First-principles data

Q: What does r²SCAN give for Ga substituting for As in Pt5NiAs (space group Pmmm) (1 in 4) (remark: doubtful: the cells may be in different spin or electronic states, so their differences needn't come from the stated change)?
A: The electronic density of states near the Fermi level (within about 0.4 eV) is 0.691 states/eV per atom and the largest single-site spin moment (m_max) is 1.339 μ_B.

Q: What does MACE-MPA-0 (machine-learned potential) give for a neutral S vacancy (site 7 of 10) in TiSn3NbS10 (space group P3m1) (45-atom cell, from the pure elements) (remark: doubtful: it includes the strain energy of another functional's geometry)?
A: The E_form is 1.53 eV.

Task: estimate the HSE result for Cl substituting for N in cubic Hf3N4 (space group I-43d) (1 in 16).
Answer: calculated maximum gap around the Fermi energy 2.000 eV and calculated energy gap between occupied and unoccupied states 0.000 eV
When undoped Hf3N4 (cubic Th3P4 type, I-43d) is measured, the band gap is 1.8 eV (nearly direct; spectroscopy combined with theory, soft X-ray spectroscopy).

Task: estimate the GGA-PBEsol result for a (0001)-oriented surface of AmCl3 (space group P6_3/m, No. 176) (8.2 Å film).
Answer: mean nearest-neighbour (NN) spacing 2.686 Å, slab thickness d between the centres of the outermost atoms 6.828 Å and shortest interatomic contact 2.662 Å

Task: estimate the HSEsol result for Y2GaGe2 (space group C2/m, No. 12).
Answer: volume per atom 20.8 A^3/atom

Q: What does TM give for a (100)-oriented surface of SrZn2P2 (space group I4/mmm, No. 139) (11.7 Å film) (remark: doubtful: it includes the strain energy of another functional's geometry)?
A: The surface energy σ is 1.08 J/m².

Q: What does TASK give for a (001)-oriented surface of LaZr8 (space group I4/mmm, No. 139) (9.0 Å film) (remark: doubtful)?
A: The electronic density of states near the Fermi level (within about 0.2 eV) is 1.329 states/eV per atom.

Task: estimate the PET-OMat-S+D3(BJ) (machine-learned potential) result for Sb_{Te} in Mo3S3Se2Te (space group P3m1, No. 156) (1 in 4).
Answer: energy of substitution 0.51 eV

Q: What does HSE03 give for Pd_{Au} in Sr4AuZn3 (space group Pmm2, No. 25) (1 in 4)?
A: The electronic density of states near the Fermi level (within about 0.4 eV) is 0.682 states/eV per atom.

Q: What does r²SCAN give for a (001)-oriented film of RbTiSe2 (about 8 Å thick (on the ordered crystal's own axes), with S for the outermost Se)?
A: The net magnetic moment μ is 0.25 Bohr magnetons per atom.

Task: estimate the r²SCAN result for Zr2RhNi6 (space group C2/m, No. 12).
Answer: unit cell dimension a 4.628 Å, cell parameter along the b axis 8.477 Å, lattice constant c 6.301 Å, volumetric mass density 8.927 g/cm3, mean nearest-neighbour (NN) spacing 2.439 Å and lattice parameter β (conventional cell) 106.4 degrees

Task: estimate the PET-OMat-S (machine-learned potential) result for Cr8Sn (space group I4/mmm, No. 139).
Answer: volume per atom 12.6 A^3/atom

Q: What does GGA-PBEsol give for a (100)-oriented surface of RuIn3 (space group Pnma, No. 62) (3.6 Å film) (remark: doubtful)?
A: The electronic density of states near the Fermi level (within about 0.2 eV) is 0.453 states/eV per atom.

Task: estimate the BEEF-vdW result for a two-dimensional crystal of Mo2VSe6 (space group Cm, No. 8) (2 layers).
Answer: electronic density of states near the Fermi level (within about 0.2 eV) 0.289 states/eV per atom, spin polarization ratio near the Fermi energy -25.67 % and largest single-site spin moment (m_max) 0.660 μ_B

Task: estimate the r2SCAN+rVV10 result for a (010)-oriented surface of Ni3Sn2Sb2 (space group Cm, No. 8) (10.1 Å film).
Answer: calculated E_gap 0.00 eV

Q: What does PET-MAD-S 1.6 (machine-learned potential) give for Sc4Au3Sn (space group R-3m, No. 166) (remark: without LO-TO splitting)?
A: The highest-frequency Γ mode without LO–TO splitting is 215 cm-1.